compound & symmetry & case & method & remark & result \\
\hline
LiRh3 & Imm2 & r2SCAN structure, axes a < c < b & r²SCAN + Boltzmann transport with a constant relaxation time & this method missed its lab check on Hall coefficients for a constant mean free path; so anisotropic that a polycrystal's value can lie far from the mean & ordinary Hall coefficient R$_0$ at 295 K in a weak field parallel to a (negative for electron-like carriers) 0.641 ×10⁻¹⁰ m³/C; ordinary low-field Hall coefficient R$_H$ for B ∥ b at 295 K (negative for electrons) 0.892 ×10⁻¹⁰ m³/C; initial slope dρ_H/dB of the ordinary Hall resistivity at 295 K for B ∥ c (negative if electron-like) 1.25 ×10⁻¹⁰ m³/C; directional mean of the ordinary Hall coefficient for ω$_{cτ}$ ≪ 1 at 295 K (R$_H$ < 0 for electrons) 0.927 ×10⁻¹⁰ m³/C \\
Ge–O bond cleavage in Ge(OH)$_3$-OSiH$_3$ (a cluster model of SiGe oxide) by H$_3$PO$_4$ in aqueous solution & - & 3 added explicit waters, c(etchant) = 1 mol/L, along the associative path & ωB97M-V/SMD//B3LYP-D4 & this method missed its lab check & ΔE$_{elec}$ of the product complex vs. separated reactants -52.7 kJ mol⁻¹ \\
interstitial H in a-InGaZnO$_4$ at a reduced density of 4.75 g/cm³ & - & realization no. 1 of the 168-atom cell & HSE06 (relaxed in HSE06) + transition-state theory with r²SCAN prefactors & a learned potential made the glass; the activation energy is too high, to judge by measurements & E$_a$(D) of the defect (q = +1, 100–400 °C) 1.04 eV; log D$_0$ (base 10, D$_0$ in cm²/s) from the Arrhenius relation D = D$_0$ exp(-E$_a$/kT), q = +1, 100 to 400 °C -2.0 \\
gas-phase reaction C6H5NH2 + cyclo[OSiH2OSiH2OSiH2] → C6H5NHSiH2OSiH2OSiH2OH & - & second reactant: a molecular model of a siloxane ring of three Si; surface modeled: silica & r²SCAN-D4//ωB97X-D3(BJ) & not checked against measurements & H(TS) − H(separated reactants) at 298 K on the singlet (S = 0) surface 112.1 kJ mol⁻¹ \\